Calculated properties

## La2Be2O5 in C2/c
r2SCAN results
volume per atom: 11.4 Å3/atom

## BaLaAuTe2Se in Cmcm, holes
HSE06 + SOC results
absolute Seebeck coefficient S(T = 900 K) at doping level N = 1e+18 cm⁻³: 592 μV/K
absolute Seebeck coefficient S(T = 900 K) at doping level N = 1e+19 cm⁻³: 396 μV/K
absolute Seebeck coefficient S(T = 900 K) at doping level N = 1e+20 cm⁻³: 217 μV/K
absolute Seebeck coefficient S(T = 900 K) at doping level N = 1e+21 cm⁻³: 87 μV/K

## Ni2Sc2O7 in Fd-3m, free carriers (electrons)
r2SCAN+U + SOC results
remark: The undoped crystal's own electrons and holes change the coefficient by 10 μV/K or more up to 10¹⁹ per cm³ at 900 K, and the second set's often at heavier doping and lower temperature too. Those values hang on the gap, and on giving electrons and holes the same relaxation time. HSE06 gives these bands a gap of 1.99 eV
max. power factor/τ (T = 300 K): 8.2 ×10¹⁰ W/(m K² s)
max. power factor/τ (T = 600 K): 20 ×10¹⁰ W/(m K² s)
max. power factor/τ (T = 900 K): 33 ×10¹⁰ W/(m K² s)

## Mg3BiSb in P3m1
r2SCAN+rVV10 and r2SCAN results
Raman shift Δν̃ of the most intense peak: 104 1/cm
percentage contribution of the strongest mode to the total integrated Raman intensity: 58
absolute Raman scattering efficiency of the strongest line: 10000 ×10⁻⁹ per cm per sr
Raman efficiency summed over all modes: 18000 ×10⁻⁹ per cm per sr
average electronic dielectric constant: 12.81